Calculated properties

compound  space group  system  method  remark  energy difference ΔE with respect to the Pm3̄m phase [meV per atom]
cubic lead titanate  Pm3̄m  started as Pmmm  MACE-MPA-0+D3(BJ) (machine-learned potential)  -  0.00
cubic lead hafnate  Pm3̄m  started as Pmmm  revTPSS  -  0.00
rhombohedral yttrium orthoaluminate (YAlO₃)  R3̄c  -  DFT-PBEsol  -  -101.3
rhombohedral Sb  R-3m  started as R-3m  MACE-MPA-0 (machine-learned potential)  doubtful: it includes the strain energy of another functional's geometry  -26.87